Computed values

[optB88-vdW//rev-vdW-DF2] the reaction Rh(acac)(CO)2* → Rh(CO)2* + acac* on Rh(211) precovered with 7.3 CO per nm², 1.78 nm² cell, acac: acetylacetonate (remark: the same calculation in rev-vdW-DF2 missed its lab check on clean surfaces' barriers): intrinsic activation energy of the surface step, from the adsorbed reactant = 0.66 eV, transition-state level on the energy profile, with the gas-phase reactant as zero = -1.74 eV
[r²SCAN+rVV10//rev-vdW-DF2] reaction Ru(C6H6)(tmm)* → Ru(cyclo[CCHCHCHCHCH])(tmm)* + H* on Ru(0001) precovered with 7.5 NH per nm², 1.59 nm² cell, tmm: trimethylenemethane (remark: the same calculation in rev-vdW-DF2 missed its lab check on clean surfaces' barriers; the layer has a lower arrangement that the search missed; the barrier may be too high, as the path starts above the reactants' lowest state): intrinsic activation energy of the surface step, from the adsorbed reactant = 0.71 eV, TS energy shift, covered minus clean surface, gas-referenced = 0.78 eV
[optB88-vdW//rev-vdW-DF2] the reaction Al(CH3)3I* → Al(CH3)2I* + CH3* on Al/Cu-terminated η2-CuAl(001) (axes b < c < a) (remark: the same calculation in rev-vdW-DF2 missed its lab check): intrinsic activation energy of the surface step, from the adsorbed reactant = 0.33 eV
[r²SCAN+rVV10//rev-vdW-DF2] reaction Ni(CH3NC(CH3)NCH2)(Me-amd)* → Ni(Me-amd)* + CH3NC(CH3)NCH2* on Al-terminated Ni2Al3(10-11), Me-amd: N,N'-dimethylacetamidinate (remark: the same calculation in rev-vdW-DF2 missed its lab check): intrinsic activation energy of the surface step, from the adsorbed reactant = 0.97 eV